Simulation summary

Task: estimate the LDA result for BaZn2Ge2 in I4/mmm.
Answer: ΔEf -0.44 eV per atom

Q: What does LDA give for PdNi3Si2 in #99?
A: The DOS near EF (about ±0.2 eV) is 0.149 states/eV per atom.

Q: What does r²SCAN give for Cs2SrCaCl6 in #225?
A: The ΔEf is -2.61 eV per atom.

Task: estimate the PBE0+SOC result for Mg2PbSeS2 in #12.
Answer: cell volume per atom 21.3 Å3/atom

Q: What does LDA give for SnCN2 in #194?
A: The DOS near EF (about ±0.2 eV) is 0.077 states/eV per atom.

Q: What does PBEsol give for Cd2SeTe in #160 (+2% uniaxial strain parallel to [0001]) (remark: doubtful: the gap is so narrow that the bands may be crossed or inverted)?
A: The calculated lowest direct bandgap is 0.033 eV.

Q: What does r²SCAN give for Lu3NbO7 in #63?
A: The frequency of the lowest Γ-point optical mode (negative values denote imaginary frequencies) is -91.44 cm-1, the relative permittivity εr (electronic contribution, averaged over directions) is 4.674 and the static refractive index n(0) averaged over directions is 2.162.

Task: estimate the r²SCAN result for Ba4BiSb3O10 in #1.
Answer: relative permittivity εr (electronic contribution, averaged over directions) 4.564 and static refractive index n(0) averaged over directions 2.136

Q: What does r²SCAN give for BSiSbN4 in R3?
A: The calculated lowest direct bandgap is 3.197 eV.

Q: What does PBEsol give for LaYS2 in P4/mmm?
A: The ⟨ρλ⟩ (orientational average) is 10.40 10⁻¹⁶ Ω m², the in-plane ρ0 × λ (⊥ c) is 10.56 10⁻¹⁶ Ω m², the c-axis resistivity scaling figure of merit (ρ0λ) is 10.11 10⁻¹⁶ Ω m², the ν (Hill average) is 0.307, the longitudinal acoustic velocity (polycrystalline average) is 5.310 km s⁻¹ and the transverse sound velocity vt of the polycrystalline aggregate is 2.803 km s⁻¹.

Task: estimate the SevenNet-l3i5 (machine-learned potential) result for Nb2TiSiC4 in #156 (+2.4% uniaxial strain parallel to [11-20]).
Answer: cell volume per atom 13.0 Å3/atom

Task: estimate the SG4 result for ZrTa5Pt2 in #115.
Answer: cell volume per atom 17.3 Å3/atom

Task: estimate the OFR2 result for BaBO3 in #1 (1.5 GPa).
Answer: calculated lowest direct bandgap 3.900 eV

Task: estimate the PET-MAD-S 1.6 (machine-learned potential) result for Ta2Nb7 in C2/m (-2% biaxial strain in the (100) plane).
Answer: cell volume per atom 18.0 Å3/atom

Q: What does PBEsol give for CsCl-type VRu?
A: The bulk elastic modulus is 277 GPa.

Task: estimate the r²SCAN result for Ca2Al3GaTe8 in #6 (remark: without LO-TO splitting).
Answer: highest phonon wavenumber at q = 0 (without LO–TO splitting) 357 cm-1

Q: What does HSE06 give for WMoPt2 in #47?
A: The DOS near EF (about ±0.2 eV) is 0.636 states/eV per atom, the mean magnitude of the group velocity on the Fermi surface is 4.478 10⁵ m/s, the Hill shear modulus is 163.2 GPa, the Hill Young's modulus EH is 418.1 GPa, the ν (Hill average) is 0.281 and the longitudinal acoustic velocity (polycrystalline average) is 5.385 km s⁻¹.

Q: What does HSE06 give for Ta2Nb in #129?
A: The cell volume per atom is 17.9 Å3/atom.

Task: estimate the LDA result for CrCuTe4 in #10 ((100)-plane biaxial strain: -3%).
Answer: DOS near EF (about ±0.2 eV) 0.447 states/eV per atom, spin polarisation of the electronic states near the Fermi level -22.47 % and largest local spin magnetic moment μ_spin 2.624 μ_B

Task: estimate the LDA result for YGaO2Se in #99 (remark: doubtful).
Answer: harmonic average of the effective mass of holes over crystal directions 0.581 m_0

Q: What does HSE06 give for Co2Zn2Ge in #164?
A: The stiffness matrix element C33 is 255.7 GPa, the stiffness matrix element C44 is 48.48 GPa, the ν (Hill average) is 0.319, the longitudinal acoustic velocity (polycrystalline average) is 5.290 km s⁻¹, the transverse sound velocity vt of the polycrystalline aggregate is 2.727 km s⁻¹ and the elastic Debye temperature θD is 383.6 K.

Task: estimate the r²SCAN result for Fr2Li3I2Br3 in #12.
Answer: cell volume per atom 35.7 Å3/atom

Task: estimate the HSE06 result for LaScPt2Ge2 in #164.
Answer: bulk elastic modulus 123 GPa

Experiment gives CuGaSe2 (I-42d) a bulk modulus of 71 GPa (chalcopyrite).
Q: What does PBEsol give for chalcopyrite copper gallium diselenide?
A: The bulk elastic modulus is 71 GPa.